Calculated properties

Compound & Symmetry & Case & Method & Calculated widest gap near the Fermi level [eV] & Calculated gap between filled and empty levels [eV] & Net spin moment of the cell [μB] & Largest spin moment on one atom [μB] \\
\hline
InK$_2$CsCl$_6$ & R3, rhombohedral & neutral indium self-interstitial, 40-atom cell & DFT-HSE06 & 1.855 & 1.113 & 1 & 0.379 \\